Relaxed structures from a DFT study of the etch step (*Si)2SiF2 + Br2(g) → (*Si)SiBrF2 + *SiBr (Br2 breaking the Si-Si back bond; once the site has reacted with 1 F2) on Si(111), with one F on each top Si atom

They can include metastable forms, forms that only their symmetry keeps from distorting, and reference structures, such as a clean host or a free molecule. Many lattices were held, and may come from another functional. Learned potentials proposed many of the starting structures, and made any amorphous part.

A slab (11 F, 9 H and 54 Si atoms), relaxed in r2SCAN+rVV10 with the first 27 atoms held:
74
Lattice="11.531 0 0 -5.7655 9.9861 0 0 0 27.5" pbc="T T F"
H 1.922 1.11 6
H 5.765 1.11 6
H 9.609 1.11 6
H 0 4.438 6
H 3.844 4.438 6
H 7.687 4.438 6
H -1.922 7.767 6
H 1.922 7.767 6
H 5.766 7.767 6
Si 1.922 1.11 7.495
Si 5.765 1.11 7.495
Si 9.609 1.11 7.495
Si 0 4.438 7.495
Si 3.844 4.438 7.495
Si 7.687 4.438 7.495
Si -1.922 7.767 7.495
Si 1.922 7.767 7.495
Si 5.766 7.767 7.495
Si 0 0 8.28
Si 3.844 0 8.28
Si 7.687 0 8.28
Si -1.922 3.329 8.28
Si 1.922 3.329 8.28
Si 5.766 3.329 8.28
Si -3.844 6.657 8.28
Si 0 6.657 8.28
Si 3.844 6.657 8.28
Si 3.85 0.045 10.643
Si 5.757 3.343 10.636
Si 9.595 3.311 10.627
Si 0.043 6.639 10.643
Si 3.852 6.642 10.637
Si -3.739 6.717 10.557
Si 1.905 9.977 10.63
Si 5.744 9.983 10.626
Si 1.911 3.322 10.652
Si 5.895 5.622 11.234
Si -0.018 2.208 11.432
Si 7.664 2.21 11.413
Si -1.898 5.535 11.38
Si -3.843 8.902 11.38
Si -0.019 8.865 11.415
Si 3.826 8.861 11.412
Si 3.828 2.25 11.51
Si 1.942 5.517 11.513
F 4.465 4.783 13.421
Si 5.892 5.617 13.54
Si -2.049 5.508 13.714
Si -3.939 8.775 13.714
Si -0.088 2.166 13.793
Si 7.588 2.162 13.769
Si -0.076 8.831 13.768
Si 3.747 8.819 13.767
Si 3.699 2.105 13.901
Si 1.76 5.479 13.905
Si 1.78 0.947 14.547
Si 9.513 1.054 14.529
Si -0.202 4.392 14.546
Si 7.596 4.381 14.505
Si -2.007 7.712 14.5
Si 5.668 7.708 14.505
Si 5.676 1.048 14.572
Si 1.828 7.722 14.572
Si 3.184 4.052 15.127
F 4.412 4.756 15.883
F 1.733 0.804 16.143
F 9.521 1.059 16.133
F -0.351 4.423 16.142
F 7.586 4.443 16.104
F -2.006 7.712 16.103
F 5.712 7.67 16.104
F 5.764 1.026 16.173
F 1.854 7.813 16.173
F 2.291 3.538 16.349

A slab (2 Br, 11 F, 9 H and 54 Si atoms), relaxed in r2SCAN+rVV10 with the first 27 atoms held:
76
Lattice="11.531 0 0 -5.7655 9.9861 0 0 0 27.5" pbc="T T F"
H 1.922 1.11 6
H 5.765 1.11 6
H 9.609 1.11 6
H 0 4.438 6
H 3.844 4.438 6
H 7.687 4.438 6
H -1.922 7.767 6
H 1.922 7.767 6
H 5.766 7.767 6
Si 1.922 1.11 7.495
Si 5.765 1.11 7.495
Si 9.609 1.11 7.495
Si 0 4.438 7.495
Si 3.844 4.438 7.495
Si 7.687 4.438 7.495
Si -1.922 7.767 7.495
Si 1.922 7.767 7.495
Si 5.766 7.767 7.495
Si 0 0 8.28
Si 3.844 0 8.28
Si 7.687 0 8.28
Si -1.922 3.329 8.28
Si 1.922 3.329 8.28
Si 5.766 3.329 8.28
Si -3.844 6.657 8.28
Si 0 6.657 8.28
Si 3.844 6.657 8.28
Si 3.844 0.049 10.633
Si 5.758 3.346 10.638
Si 9.596 3.311 10.628
Si 0.047 6.636 10.644
Si 3.85 6.642 10.64
Si -3.736 6.716 10.557
Si 1.909 9.979 10.63
Si 5.738 9.981 10.629
Si 1.909 3.327 10.655
Si 5.895 5.626 11.234
Si -0.018 2.206 11.433
Si 7.665 2.212 11.419
Si -1.895 5.535 11.384
Si -3.843 8.902 11.37
Si -0.024 8.869 11.386
Si 3.822 8.858 11.428
Si 3.826 2.249 11.502
Si 1.946 5.519 11.533
F 4.482 4.746 13.405
Si 5.895 5.602 13.54
Si -2.03 5.503 13.721
Si -3.946 8.758 13.7
Si -0.093 8.837 13.725
Si -0.088 2.157 13.793
Si 7.587 2.162 13.777
Si 3.742 8.812 13.793
Si 3.684 2.084 13.884
Si 1.785 5.48 13.942
Si 1.772 0.925 14.542
Si 9.512 1.051 14.539
Si 7.608 4.382 14.511
Si -2.007 7.712 14.49
Si 5.669 7.692 14.508
Si 5.667 1.042 14.557
Si -0.183 4.382 14.557
Si 1.791 7.74 14.563
Si 3.215 4.021 15.136
F 4.515 4.63 15.853
F 1.736 0.791 16.138
F 9.524 1.058 16.143
F 7.598 4.451 16.109
F -1.985 7.739 16.093
F 5.788 7.672 16.102
F 5.741 0.995 16.158
F -0.344 4.393 16.153
F 1.687 7.919 16.161
F 2.332 3.524 16.369
Br 3.357 6.676 18.12
Br 5.184 5.647 19.033

A slab (2 Br, 11 F, 9 H and 54 Si atoms), relaxed in r2SCAN+rVV10 with the first 27 atoms held:
76
Lattice="11.531 0 0 -5.7655 9.9861 0 0 0 27.5" pbc="T T F"
H 1.922 1.11 6
H 5.765 1.11 6
H 9.609 1.11 6
H 0 4.438 6
H 3.844 4.438 6
H 7.687 4.438 6
H -1.922 7.767 6
H 1.922 7.767 6
H 5.766 7.767 6
Si 1.922 1.11 7.495
Si 5.765 1.11 7.495
Si 9.609 1.11 7.495
Si 0 4.438 7.495
Si 3.844 4.438 7.495
Si 7.687 4.438 7.495
Si -1.922 7.767 7.495
Si 1.922 7.767 7.495
Si 5.766 7.767 7.495
Si 0 0 8.28
Si 3.844 0 8.28
Si 7.687 0 8.28
Si -1.922 3.329 8.28
Si 1.922 3.329 8.28
Si 5.766 3.329 8.28
Si -3.844 6.657 8.28
Si 0 6.657 8.28
Si 3.844 6.657 8.28
Si 7.68 0.003 10.622
Si 3.833 0.06 10.647
Si 9.599 3.316 10.619
Si 0.057 6.635 10.628
Si 3.864 6.647 10.637
Si -3.766 6.693 10.577
Si 5.751 9.981 10.619
Si 1.925 3.333 10.655
Si 5.758 3.342 10.651
Si 5.866 5.6 11.319
Si -0.022 8.869 11.339
Si -0.011 2.211 11.398
Si 7.674 2.217 11.422
Si -1.882 5.541 11.36
Si -3.845 8.887 11.381
Si 3.832 8.868 11.403
Si 1.971 5.527 11.515
Si 3.831 2.271 11.558
Si 5.882 5.56 13.644
Si -0.078 2.16 13.739
Si -1.969 5.495 13.685
Si -3.951 8.732 13.713
Si -0.111 8.817 13.652
Si 7.6 2.169 13.778
F 4.514 4.658 13.764
Si 3.752 8.83 13.75
Si 1.781 5.551 13.904
Si 3.702 2.029 13.981
Si 1.733 0.907 14.54
Si 5.716 0.962 14.514
Si 9.53 1.06 14.517
Si -0.112 4.37 14.518
Si 7.698 4.392 14.52
Si -1.994 7.694 14.475
Si 5.646 7.69 14.527
Si 1.776 7.794 14.477
Si 3.965 3.271 15.958
F 1.543 0.806 16.126
F 5.826 0.824 16.111
F 9.566 1.07 16.117
F 5.5 3.621 16.13
F -0.212 4.338 16.117
F 7.914 4.51 16.099
F -1.943 7.723 16.074
F 5.688 7.715 16.124
F 1.736 7.956 16.078
Br 2.938 5.273 16.25
F 3.501 2.325 17.115
Br 4.102 5.127 18.702

A slab (2 Br, 11 F, 9 H and 54 Si atoms), relaxed in r2SCAN+rVV10 with the first 27 atoms held:
76
Lattice="11.531 0 0 -5.7655 9.9861 0 0 0 27.5" pbc="T T F"
H 1.922 1.11 6
H 5.765 1.11 6
H 9.609 1.11 6
H 0 4.438 6
H 3.844 4.438 6
H 7.687 4.438 6
H -1.922 7.767 6
H 1.922 7.767 6
H 5.766 7.767 6
Si 1.922 1.11 7.495
Si 5.765 1.11 7.495
Si 9.609 1.11 7.495
Si 0 4.438 7.495
Si 3.844 4.438 7.495
Si 7.687 4.438 7.495
Si -1.922 7.767 7.495
Si 1.922 7.767 7.495
Si 5.766 7.767 7.495
Si 0 0 8.28
Si 3.844 0 8.28
Si 7.687 0 8.28
Si -1.922 3.329 8.28
Si 1.922 3.329 8.28
Si 5.766 3.329 8.28
Si -3.844 6.657 8.28
Si 0 6.657 8.28
Si 3.844 6.657 8.28
Si 7.673 0.011 10.615
Si 11.512 0.001 10.62
Si 3.812 0.066 10.648
Si -1.921 3.327 10.609
Si 0.063 6.639 10.639
Si -3.765 6.68 10.572
Si 3.876 6.664 10.634
Si 1.947 3.329 10.673
Si 5.724 3.327 10.651
Si 5.863 5.587 11.298
Si -0.037 8.884 11.32
Si -0.003 2.222 11.395
Si 7.677 2.238 11.37
Si -1.878 5.543 11.375
Si -3.858 8.87 11.366
Si 3.821 8.883 11.407
Si 1.999 5.535 11.523
Si 3.816 2.247 11.647
Si 5.856 5.458 13.615
Si -0.193 8.911 13.62
Si -0.036 2.144 13.734
Si 7.642 2.196 13.702
F 4.67 4.321 13.652
Si -1.911 5.497 13.712
Si -4.021 8.625 13.68
Si 3.722 8.839 13.755
Si 1.753 5.694 13.929
Si 3.674 1.983 14.166
Si 1.705 0.785 14.527
Si 5.785 1.032 14.516
Si 9.547 1.078 14.496
Si -0.053 4.347 14.549
Si 7.728 4.392 14.503
Si 5.559 7.584 14.499
Si -2.017 7.71 14.466
Si 1.679 7.932 14.484
Br 3.208 5.548 15.698
F 6.264 0.832 16.036
F 1.381 0.65 16.097
F 9.559 1.118 16.097
F -0.224 4.36 16.142
F 7.762 4.428 16.102
F 5.684 7.646 16.095
F -1.97 7.759 16.066
F 1.588 8.117 16.074
Si 3.7 2.617 16.507
F 5.073 3.358 16.819
F 3.912 1.088 16.916
Br 2.166 3.236 17.943

A slab (2 Br, 11 F, 9 H and 54 Si atoms), relaxed in r2SCAN+rVV10 with the first 27 atoms held:
76
Lattice="11.531 0 0 -5.7655 9.9861 0 0 0 27.5" pbc="T T F"
H 1.922 1.11 6
H 5.765 1.11 6
H 9.609 1.11 6
H 0 4.438 6
H 3.844 4.438 6
H 7.687 4.438 6
H -1.922 7.767 6
H 1.922 7.767 6
H 5.766 7.767 6
Si 1.922 1.11 7.495
Si 5.765 1.11 7.495
Si 9.609 1.11 7.495
Si 0 4.438 7.495
Si 3.844 4.438 7.495
Si 7.687 4.438 7.495
Si -1.922 7.767 7.495
Si 1.922 7.767 7.495
Si 5.766 7.767 7.495
Si 0 0 8.28
Si 3.844 0 8.28
Si 7.687 0 8.28
Si -1.922 3.329 8.28
Si 1.922 3.329 8.28
Si 5.766 3.329 8.28
Si -3.844 6.657 8.28
Si 0 6.657 8.28
Si 3.844 6.657 8.28
Si 3.845 0.049 10.634
Si 5.757 3.346 10.636
Si 9.596 3.312 10.628
Si 0.046 6.637 10.644
Si 3.851 6.644 10.64
Si -3.736 6.717 10.556
Si 1.908 9.978 10.631
Si 5.738 9.983 10.629
Si 1.91 3.327 10.655
Si 5.896 5.625 11.234
Si -0.018 2.208 11.433
Si 7.664 2.212 11.415
Si -1.896 5.535 11.383
Si -3.844 8.903 11.371
Si -0.023 8.868 11.392
Si 3.823 8.859 11.429
Si 3.827 2.25 11.503
Si 1.945 5.521 11.528
F 4.472 4.768 13.404
Si 5.893 5.611 13.539
Si -2.038 5.504 13.719
Si -3.944 8.769 13.7
Si -0.093 8.837 13.734
Si -0.088 2.164 13.794
Si 7.586 2.162 13.772
Si 3.742 8.816 13.794
Si 3.689 2.094 13.888
Si 1.779 5.483 13.933
Si 1.776 0.936 14.541
Si 9.512 1.057 14.537
Si 7.601 4.382 14.508
Si -2.011 7.712 14.49
Si 5.673 7.701 14.507
Si 5.67 1.044 14.559
Si -0.187 4.389 14.556
Si 1.795 7.739 14.566
Si 3.211 4.035 15.131
F 4.501 4.664 15.849
F 1.735 0.797 16.137
F 9.52 1.072 16.142
F 7.59 4.448 16.106
F -1.999 7.728 16.093
F 5.787 7.675 16.102
F 5.753 1.003 16.16
F -0.341 4.412 16.152
F 1.705 7.898 16.166
F 2.332 3.537 16.368
Br 3.388 6.689 18.188
Br 5.225 5.645 19.061

A slab (2 Br, 11 F, 9 H and 54 Si atoms), relaxed in r2SCAN+rVV10 with the first 27 atoms held:
76
Lattice="11.531 0 0 -5.7655 9.9861 0 0 0 27.5" pbc="T T F"
H 1.922 1.11 6
H 5.765 1.11 6
H 9.609 1.11 6
H 0 4.438 6
H 3.844 4.438 6
H 7.687 4.438 6
H -1.922 7.767 6
H 1.922 7.767 6
H 5.766 7.767 6
Si 1.922 1.11 7.495
Si 5.765 1.11 7.495
Si 9.609 1.11 7.495
Si 0 4.438 7.495
Si 3.844 4.438 7.495
Si 7.687 4.438 7.495
Si -1.922 7.767 7.495
Si 1.922 7.767 7.495
Si 5.766 7.767 7.495
Si 0 0 8.28
Si 3.844 0 8.28
Si 7.687 0 8.28
Si -1.922 3.329 8.28
Si 1.922 3.329 8.28
Si 5.766 3.329 8.28
Si -3.844 6.657 8.28
Si 0 6.657 8.28
Si 3.844 6.657 8.28
Si 3.844 0.047 10.636
Si 5.757 3.346 10.635
Si 9.597 3.312 10.628
Si 0.046 6.638 10.645
Si 3.851 6.644 10.639
Si -3.735 6.717 10.557
Si 1.905 9.98 10.629
Si 5.741 9.985 10.627
Si 1.91 3.329 10.656
Si 5.896 5.625 11.231
Si -0.017 2.21 11.436
Si 7.664 2.213 11.414
Si -1.895 5.535 11.384
Si -3.845 8.901 11.377
Si -0.023 8.868 11.396
Si 3.824 8.862 11.416
Si 3.826 2.249 11.502
Si 1.946 5.523 11.533
F 4.468 4.767 13.396
Si 5.889 5.61 13.536
Si -2.039 5.503 13.721
Si -3.949 8.765 13.71
Si -0.093 8.836 13.739
Si -0.087 2.169 13.797
Si 7.583 2.164 13.769
Si 3.744 8.825 13.774
Si 3.688 2.091 13.886
Si 1.782 5.487 13.941
Si 1.774 0.935 14.544
Si 9.51 1.061 14.532
Si 7.597 4.383 14.507
Si -2.012 7.71 14.494
Si 5.659 7.699 14.506
Si 5.67 1.045 14.559
Si -0.185 4.395 14.562
Si 1.806 7.748 14.562
Si 3.214 4.03 15.131
F 4.51 4.653 15.844
F 1.734 0.795 16.14
F 9.514 1.064 16.136
F 7.584 4.448 16.105
F -1.998 7.723 16.097
F 5.723 7.663 16.104
F 5.754 1.012 16.16
F -0.337 4.419 16.158
F 1.755 7.934 16.162
F 2.336 3.515 16.362
Br 3.074 6.404 18.187
Br 4.432 4.92 19.275

A slab (2 Br, 11 F, 9 H and 54 Si atoms), relaxed in r2SCAN+rVV10 with the first 27 atoms held:
76
Lattice="11.531 0 0 -5.7655 9.9861 0 0 0 27.5" pbc="T T F"
H 1.922 1.11 6
H 5.765 1.11 6
H 9.609 1.11 6
H 0 4.438 6
H 3.844 4.438 6
H 7.687 4.438 6
H -1.922 7.767 6
H 1.922 7.767 6
H 5.766 7.767 6
Si 1.922 1.11 7.495
Si 5.765 1.11 7.495
Si 9.609 1.11 7.495
Si 0 4.438 7.495
Si 3.844 4.438 7.495
Si 7.687 4.438 7.495
Si -1.922 7.767 7.495
Si 1.922 7.767 7.495
Si 5.766 7.767 7.495
Si 0 0 8.28
Si 3.844 0 8.28
Si 7.687 0 8.28
Si -1.922 3.329 8.28
Si 1.922 3.329 8.28
Si 5.766 3.329 8.28
Si -3.844 6.657 8.28
Si 0 6.657 8.28
Si 3.844 6.657 8.28
Si 3.864 0.069 10.632
Si 9.6 3.313 10.619
Si 5.789 3.358 10.636
Si 0.043 6.598 10.649
Si -3.788 6.714 10.572
Si 1.928 9.97 10.617
Si 5.757 9.984 10.609
Si 1.933 3.344 10.671
Si 3.821 6.621 10.656
Si 5.848 5.614 11.314
Si -0.011 8.842 11.312
Si -0.001 2.209 11.391
Si 7.683 2.198 11.409
Si -1.936 5.54 11.362
Si -3.821 8.923 11.355
Si 3.851 8.853 11.391
Si 3.874 2.293 11.52
Si 1.933 5.501 11.647
Si 5.741 5.678 13.637
Si -0.065 8.689 13.608
Si -0.082 2.217 13.728
F 4.163 5.228 13.687
Si -2.225 5.519 13.674
Si 3.794 8.84 13.732
Si -3.868 8.923 13.682
Si 7.594 2.133 13.757
Si 3.888 1.981 13.92
Si 1.641 5.516 14.164
Si 5.792 0.807 14.475
Si 1.82 1.108 14.55
Si 9.55 1.071 14.505
Si -0.394 4.397 14.524
Si 7.433 4.35 14.508
Si -2.02 7.713 14.452
Si 1.844 7.806 14.523
Si 5.776 7.848 14.496
Br 4.475 3.291 15.701
F 5.916 0.628 16.063
F 1.749 0.97 16.141
F 9.587 1.066 16.106
F -0.73 4.141 16.075
F 7.548 4.431 16.103
F -1.963 7.736 16.052
F 5.924 7.941 16.09
F 1.84 8.257 16.064
Si 2.148 5.111 16.474
F 0.9 5.972 16.968
F 1.868 3.671 17.066
Br 3.862 6.08 17.451

A slab (2 Br, 11 F, 9 H and 54 Si atoms), relaxed in r2SCAN+rVV10 with the first 27 atoms held:
76
Lattice="11.531 0 0 -5.7655 9.9861 0 0 0 27.5" pbc="T T F"
H 1.922 1.11 6
H 5.765 1.11 6
H 9.609 1.11 6
H 0 4.438 6
H 3.844 4.438 6
H 7.687 4.438 6
H -1.922 7.767 6
H 1.922 7.767 6
H 5.766 7.767 6
Si 1.922 1.11 7.495
Si 5.765 1.11 7.495
Si 9.609 1.11 7.495
Si 0 4.438 7.495
Si 3.844 4.438 7.495
Si 7.687 4.438 7.495
Si -1.922 7.767 7.495
Si 1.922 7.767 7.495
Si 5.766 7.767 7.495
Si 0 0 8.28
Si 3.844 0 8.28
Si 7.687 0 8.28
Si -1.922 3.329 8.28
Si 1.922 3.329 8.28
Si 5.766 3.329 8.28
Si -3.844 6.657 8.28
Si 0 6.657 8.28
Si 3.844 6.657 8.28
Si 3.86 0.064 10.642
Si 9.6 3.315 10.62
Si 5.789 3.35 10.634
Si -3.787 6.713 10.575
Si -5.764 9.984 10.6
Si 1.922 9.97 10.615
Si 1.938 3.353 10.673
Si 0.044 6.599 10.653
Si 3.814 6.615 10.651
Si 5.844 5.607 11.296
Si -0.012 8.839 11.329
Si 3.856 8.854 11.349
Si 0.004 2.209 11.372
Si 7.685 2.197 11.411
Si -1.934 5.54 11.372
Si -3.827 8.918 11.376
Si 3.873 2.292 11.527
Si 1.927 5.507 11.669
Si 5.731 5.664 13.612
Si -0.065 8.69 13.633
Si -0.071 2.215 13.701
F 4.152 5.215 13.671
Si -2.225 5.52 13.688
Si 3.809 8.846 13.672
Si -3.884 8.921 13.714
Si 7.603 2.131 13.761
Si 3.899 1.998 13.935
Si 1.605 5.54 14.239
Si 5.797 0.813 14.488
Si 9.565 1.064 14.484
Si -0.407 4.373 14.535
Si 7.428 4.351 14.503
Si -2.028 7.718 14.468
Si 1.88 7.837 14.515
Si 5.746 7.821 14.491
Si 1.825 1.121 14.556
Br 4.515 3.314 15.709
F 2.044 8.373 16.024
F 5.915 0.626 16.077
F 1.736 1.011 16.149
F 9.62 1.036 16.083
F -0.746 4.002 16.065
F 7.546 4.444 16.098
F -2.011 7.762 16.07
F 5.758 7.817 16.092
Si 2.17 5.148 16.533
F 3.529 5.813 17.004
F 2.008 3.703 17.157
Br 0.556 6.302 17.508

A slab (2 Br, 11 F, 9 H and 54 Si atoms), relaxed in r2SCAN+rVV10 with the first 27 atoms held:
76
Lattice="11.531 0 0 -5.7655 9.9861 0 0 0 27.5" pbc="T T F"
H 1.922 1.11 6
H 5.766 1.11 6
H 9.609 1.11 6
H 0 4.438 6
H 3.844 4.438 6
H 7.687 4.438 6
H -1.922 7.767 6
H 1.922 7.767 6
H 5.766 7.767 6
Si 1.922 1.11 7.495
Si 5.766 1.11 7.495
Si 9.609 1.11 7.495
Si 0 4.438 7.495
Si 3.844 4.438 7.495
Si 7.687 4.438 7.495
Si -1.922 7.767 7.495
Si 1.922 7.767 7.495
Si 5.766 7.767 7.495
Si 0 0 8.28
Si 3.844 0 8.28
Si 7.687 0 8.28
Si -1.922 3.329 8.28
Si 1.922 3.329 8.28
Si 5.766 3.329 8.28
Si -3.844 6.658 8.28
Si 0 6.658 8.28
Si 3.844 6.658 8.28
Si 11.517 0.008 10.621
Si 3.851 0.064 10.64
Si 9.61 3.315 10.62
Si 5.779 3.351 10.639
Si 0.044 6.609 10.634
Si 3.839 6.634 10.649
Si -3.78 6.719 10.566
Si 1.927 9.972 10.617
Si 1.935 3.332 10.678
Si 5.863 5.612 11.296
Si -0.015 8.849 11.312
Si -0.001 2.215 11.436
Si 7.687 2.204 11.394
Si -1.928 5.544 11.351
Si -3.835 8.918 11.37
Si 3.845 8.86 11.407
Si 3.87 2.28 11.559
Si 1.942 5.514 11.581
F 4.307 4.821 13.568
Si 5.758 5.589 13.612
Si -0.096 8.709 13.61
Si 7.631 2.14 13.738
Si -2.18 5.52 13.662
Si -3.928 8.878 13.699
Si -0.073 2.231 13.795
Si 3.764 8.828 13.756
Si 3.885 1.937 13.997
Si 1.663 5.525 14.004
Si 5.844 0.821 14.479
Si 9.561 1.059 14.52
Si -0.336 4.45 14.533
Si 7.503 4.352 14.5
Si -2.046 7.716 14.451
Si 1.805 7.776 14.503
Si 5.702 7.752 14.511
Si 1.797 1.062 14.619
Br 4.532 3.188 16.002
Si 2.689 4.825 16.034
F 3.932 5.923 15.958
F 6.03 0.64 16.065
F 9.55 1.07 16.123
F 1.805 3.41 16.077
F 7.612 4.415 16.097
F -0.631 4.461 16.11
F -1.968 7.739 16.051
F 5.856 7.817 16.099
F 1.754 8.051 16.082
F 1.72 0.779 16.189
Br 1.971 5.494 18.008
